Computed values

| Crystal | Theory | Remark | Result |
|---|---|---|---|
| hexagonal CoSn(0001)/rhombohedral Sr3P2O8(0001) interface | r²SCAN+rVV10 | this method failed a lab check: work of separation | ideal work of separation (W_sep) 0.72 J/m² |
| cubic strontium zirconate (100)/cubic potassium bromide (100) interface | r²SCAN+rVV10 | - | ideal work of separation (W_sep) 0.45 J/m²; minimum interfacial distance 2.67 Å; interfacial dipole energy 0.21 eV |
| orthorhombic tetraindium triselenide (010)/cubic magnesium selenide (100) interface | r²SCAN+rVV10 | - | ideal work of separation (W_sep) 0.25 J/m²; minimum interfacial distance 2.77 Å; interfacial dipole energy 0.20 eV |
| cubic protactinium nitride (100)/cubic lanthanum nitride (100) interface | r²SCAN+rVV10 | this method failed a lab check: work of separation | ideal work of separation (W_sep) 1.68 J/m² |
| R-3m RbLaSe2(10-14) on Pmc21 AlInN2(100) [wurtzite (11-20)] | r²SCAN+rVV10 | - | ideal work of separation (W_sep) 0.90 J/m²; minimum interfacial distance 2.45 Å; interfacial dipole energy -0.56 eV |
| tetragonal germanium dioxide (100)/trigonal SrZn2As2(0001) interface | r²SCAN+rVV10 | - | ideal work of separation (W_sep) 0.40 J/m²; minimum interfacial distance 2.28 Å; interfacial dipole energy 0.88 eV |
| cubic hafnium nitride (100)/tetragonal Ca2ZnN2(001) interface | r²SCAN+rVV10 | this method failed a lab check: work of separation | ideal work of separation (W_sep) 1.10 J/m² |
| cubic germanium(100)/cubic SnF3(100) interface | r²SCAN+rVV10 | - | ideal work of separation (W_sep) 0.49 J/m²; minimum interfacial distance 1.98 Å; interfacial dipole energy -0.52 eV |
| P-31m Ta2N(0001) on Fm-3m Ag(111) | r²SCAN+rVV10 | - | ideal work of separation (W_sep) 3.24 J/m²; minimum interfacial distance 2.70 Å; Φ(Ta2N) − Φ(Ag) 0.51 eV |
| hexagonal LaZn5(0001)/hexagonal dysprosium(0001) interface | r²SCAN+rVV10 | - | ideal work of separation (W_sep) 2.86 J/m²; minimum interfacial distance 2.85 Å; Φ(LaZn5) − Φ(Dy) 1.33 eV |
| cubic FeCo(110)/trigonal silicon nitride (10-10) interface | r²SCAN+rVV10 | this method failed a lab check: work of separation | ideal work of separation (W_sep) 2.37 J/m² |
| tetragonal cadmium tin phosphide (100)/tetragonal BaCu2O2(001) interface | r²SCAN+rVV10 | - | ideal work of separation (W_sep) 1.05 J/m²; minimum interfacial distance 1.60 Å; interfacial dipole energy 1.65 eV |
| In(101) on Zr-ended Zr2SnC(0001) (211 MAX structure) | r²SCAN+rVV10 | - | separation work 3.03 J/m²; min(W_sep, 2γ_metal) 1.03 J/m²; contact angle (CA) 0 deg; interface distance d_int 2.43 Å |
| cubic TiPtGe(110)/orthorhombic phosphorus pentoxide (100) interface | r²SCAN+rVV10 | - | ideal work of separation (W_sep) 0.32 J/m²; minimum interfacial distance 2.19 Å; interfacial dipole energy 0.62 eV |
| Cu3Au(111) on TaN-ended Ta2N(−12−11) (ε-Fe2N structure) | r²SCAN+rVV10 | - | separation work 3.14 J/m²; min(W_sep, 2γ_metal) 3.14 J/m²; contact angle (CA) 22 deg; interface distance d_int 2.14 Å |
| I4/mmm WSi2(110) on P4/mmm FePt(101) | r²SCAN+rVV10 | - | ideal work of separation (W_sep) 4.15 J/m²; minimum interfacial distance 2.50 Å; Φ(WSi2) − Φ(FePt) -0.48 eV |
| tetragonal molybdenum dioxide (100)/hexagonal NbAu2(10-10) interface | r²SCAN+rVV10 | - | ideal work of separation (W_sep) 3.14 J/m²; minimum interfacial distance 1.98 Å; Φ(MoO2) − Φ(NbAu2) 2.15 eV |
| ruthenium aluminide (110) bonded to Ta-ended tantalum nitride (0001) (ε-TaN structure) | r²SCAN+rVV10 | this method failed its lab check | separation work 5.35 J/m²; min(W_sep, 2γ_metal) 5.35 J/m²; contact angle (CA) 11 deg |
| cubic germanium telluride (100)/rhombohedral CaPdF6(11-20) interface | r²SCAN+rVV10 | - | ideal work of separation (W_sep) 1.18 J/m²; minimum interfacial distance 1.81 Å; interfacial dipole energy -2.60 eV |
| hexagonal Zr2N2S(0001)/monoclinic barium bismuthate (20-1) interface | r²SCAN+rVV10 | - | ideal work of separation (W_sep) 0.86 J/m²; minimum interfacial distance 1.98 Å; interfacial dipole energy 2.68 eV |
| hexagonal chromium aluminum carbide (0001)/cubic ZrW2(111) interface | r²SCAN+rVV10 | - | ideal work of separation (W_sep) 6.13 J/m²; minimum interfacial distance 2.52 Å; Φ(Cr2AlC) − Φ(ZrW2) -0.19 eV |
| orthorhombic SrGa2Te4(010)/rhombohedral SnSb2Te4(0001) interface | r²SCAN+rVV10 | - | ideal work of separation (W_sep) 0.30 J/m²; minimum interfacial distance 3.36 Å; interfacial dipole energy -0.44 eV |
| cubic yttrium antimonide (100)/hexagonal barium nickelate (11-20) interface | r²SCAN+rVV10 | this method failed a lab check: work of separation | ideal work of separation (W_sep) 1.83 J/m² |
| orthorhombic hafnium digermanide (010)/tetragonal Ba4As2O(001) interface | r²SCAN+rVV10 | this method failed a lab check: work of separation | ideal work of separation (W_sep) 1.17 J/m² |
| Pbcn CaB2O4(101) on F-43m CdSe(100) | r²SCAN+rVV10 | - | ideal work of separation (W_sep) 0.37 J/m²; minimum interfacial distance 2.26 Å; interfacial dipole energy -0.48 eV |
| orthorhombic Y3Ge4(001)/orthorhombic Pd7Se4(100) interface | r²SCAN+rVV10 | - | ideal work of separation (W_sep) 3.03 J/m²; minimum interfacial distance 2.43 Å; Φ(Y3Ge4) − Φ(Pd7Se4) -1.96 eV |
| hexagonal titanium(0001)/triclinic magnesium pyrovanadate (010) interface | r²SCAN+rVV10 | this method failed a lab check: work of separation | ideal work of separation (W_sep) 3.76 J/m² |
| platinum(111) bonded to boron nitride (110) (zinc blende structure) | r²SCAN+rVV10 | this method failed its lab check | separation work 1.72 J/m²; min(W_sep, 2γ_metal) 1.72 J/m²; contact angle (CA) 100 deg |
| cubic Ba3SnO(100)/orthorhombic V2MoO8(010) interface | r²SCAN+rVV10 | this method failed a lab check: work of separation | ideal work of separation (W_sep) 3.13 J/m² |
| cubic HfRu(100)/cubic LiZn(100) interface | r²SCAN+rVV10 | - | ideal work of separation (W_sep) 3.23 J/m²; minimum interfacial distance 2.46 Å; Φ(HfRu) − Φ(LiZn) 0.65 eV |
| P42/nmc ZrO2(101) on Pmc21 AlInN2(010) [wurtzite (10-10)] | r²SCAN+rVV10 | - | ideal work of separation (W_sep) 1.48 J/m²; minimum interfacial distance 2.13 Å; interfacial dipole energy 0.69 eV |
| P63/mmc Mg(0001) on P42/n Hf3Ge(110) | r²SCAN+rVV10 | - | ideal work of separation (W_sep) 2.35 J/m²; minimum interfacial distance 2.95 Å; Φ(Mg) − Φ(Hf3Ge) -0.10 eV |